First-principles data

one oxygen atom incorporated on the cobalt sublattice of CoSi at 3.0 Å below the Co/Si-terminated (100) face, optimized geometry has O off its nominal site; r2SCAN+rVV10 on rescaled rev-vdW-DF2 geometries (remark: the same calculation in rev-vdW-DF2 missed its lab check on pure metals; the slab may have a lower magnetic state; run without spin, though it may be magnetic); segregation energy E_seg with respect to the same type of site at a depth of 4.3 Å (negative if this site is favoured): -0.45 eV
Ag (space group Fm-3m, No. 225), Ga on Ag's site at the intrinsic stacking fault on (111); r2SCAN (VASP) (remark: not checked against measurements); segregation energy at the site closest to the fault plane (negative = bound): -0.017 eV
Cu (space group Fm-3m), Sc on Cu's site at the extrinsic stacking fault on (111); PBEsol on r2SCAN geometries (remark: not checked against measurements); segregation energy at the site closest to the fault plane (negative = bound): -0.048 eV
InN (space group P63mc, No. 186), C on N's site at the I1 stacking fault on (0001), defect charge of -1; HSE06 on r2SCAN geometries (remark: not checked against measurements); dopant segregation energy at the site closest to the fault plane, taken from the side of the polar fault with the lower dopant energy, negative values meaning segregation is favored: -0.015 eV
Ru (space group Fm-3m, No. 225), Zr on Ru's site at the coherent twin boundary on (111); RPBE on r2SCAN geometries (remark: not checked against measurements); segregation energy at the site closest to the fault plane (negative = bound): 0.248 eV; segregation energy at the lowest-energy site near the fault (negative = bound): -0.089 eV
RuAl (space group Pm-3m, No. 221), Hf on Al's site at the antiphase boundary on (112), shift vector 1/2[11-1], laterally offset from the ideal fault structure; RPBE on r2SCAN geometries (remark: not checked against measurements); segregation energy at the site closest to the fault plane (negative = bound): 0.271 eV; segregation energy at the lowest-energy site near the fault (negative = bound): 0.086 eV
Ir (space group Fm-3m, No. 225), Pd on Ir's site at the coherent twin boundary on (111); RPBE on r2SCAN geometries (remark: not checked against measurements); segregation energy at the site closest to the fault plane (negative = bound): -0.090 eV
Pt (space group Fm-3m, No. 225), V on Pt's site at the intrinsic stacking fault on (111); RPBE on r2SCAN geometries (remark: not checked against measurements; this method finds another magnetic state); segregation energy at the site closest to the fault plane (negative = bound): -0.003 eV; segregation energy at the lowest-energy site near the fault (negative = bound): -0.032 eV
Rh (space group Fm-3m), P on Rh's site at the intrinsic stacking fault on (111); PBEsol on r2SCAN geometries (remark: not checked against measurements; a lower structure may be missing); segregation energy at the site closest to the fault plane (negative = bound): -0.121 eV
SiC (space group F-43m, No. 216), Ga on Si's site at the coherent twin boundary on (111), rotation-type twin, total supercell charge -1; r2SCAN meta-GGA (remark: not checked against measurements); dopant segregation energy at the site closest to the fault plane, taken from the side of the polar fault with the lower dopant energy, negative values meaning segregation is favored: -0.014 eV
TiN (space group Fm-3m), Si on N's site at the coherent twin boundary through the cations on (111); PBEsol on r2SCAN geometries (remark: not checked against measurements); segregation energy at the site closest to the fault plane (negative = bound): -0.646 eV
W (space group Im-3m), Ti on W's site at the coherent twin boundary on (112); PBEsol on r2SCAN geometries (remark: not checked against measurements); segregation energy at the site closest to the fault plane (negative = bound): 0.144 eV
GaN (space group P63mc, No. 186), Sn on Ga's site at the I2 stacking fault on (0001), defect charge of +1; HSE06 on r2SCAN geometries (remark: not checked against measurements); dopant segregation energy at the site closest to the fault plane, taken from the side of the polar fault with the lower dopant energy, negative values meaning segregation is favored: 0.106 eV; dopant segregation energy at the most favorable site near the fault, taken from the side of the polar fault with the lower dopant energy, negative values meaning segregation is favored: -0.005 eV
AlN (space group P63mc, No. 186), Sn on N's site at the I1 stacking fault on (0001), defect charge of -1; HSE06 on r2SCAN geometries (remark: not checked against measurements); dopant segregation energy at the site closest to the fault plane, taken from the side of the polar fault with the lower dopant energy, negative values meaning segregation is favored: -0.286 eV
Ge (space group Fd-3m, No. 227), Ti on Ge's site at the coherent twin boundary on (111), defect charge of 0; r2SCAN (VASP) (remark: not checked against measurements); segregation energy at the site closest to the fault plane (negative = bound): -0.110 eV; Δγ per 1% of sites (dilute random solution estimate): -3.7 mJ/m²
Al (space group Fm-3m, No. 225), Au on Al's site at the top of the slip by 1/6[11-2] on (111); r2SCAN meta-GGA (remark: not checked against measurements); segregation energy at the site closest to the fault plane (negative = bound): -0.048 eV; Δγ per 1% of sites (dilute random solution estimate): -1.3 mJ/m²